Simulation summary

ordered ZnSnAs1.5P0.5 (space group C2), (4 0 -1)-oriented surface by r2SCAN+rVV10 (remark: may be polar) → surface energy σ 0.93 J m⁻²
Ba3LaH8 (space group Pm-3m), (2 2 1)-oriented surface by r²SCAN → surface energy σ 0.45 J m⁻²
CaAgAs (space group P-62m), (10-10)-oriented surface by r²SCAN → surface energy σ 0.96 J m⁻²
CaAg2O4 (space group I41/a), (211) surface by r²SCAN (remark: may be polar) → surface energy σ 1.21 J m⁻²
realgar (arsenic(II) sulfide) (space group P2_1/c), (2 1 0)-oriented surface by r2SCAN+rVV10 → surface energy σ 0.19 J m⁻²
K2GeOS2 (space group P2_1/c), (1 1 0)-oriented surface by r²SCAN → surface energy σ 0.20 J m⁻²
ZnSc3N2 (space group P6_3/mmc), (10-11)-oriented surface by r²SCAN → surface energy σ 1.39 J m⁻²
švenekite (calcium dihydrogen arsenate), (0 1 0)-oriented surface by r²SCAN → surface energy σ 0.33 J m⁻²
La5Ag3 (space group P4/mmm), (0 0 1)-oriented surface by r²SCAN → surface energy σ 0.83 J m⁻²
LaV3O9 (space group P2_1/m), (0 1 0)-oriented surface by r²SCAN → surface energy σ 0.53 J m⁻²
Bi6Zn2Ru8O27 (space group C2), (0 1 1)-oriented surface by r²SCAN → surface energy σ 1.05 J m⁻²
dolomite (calcium magnesium carbonate), (10-14)-oriented surface by r²SCAN → surface energy σ 0.56 J m⁻²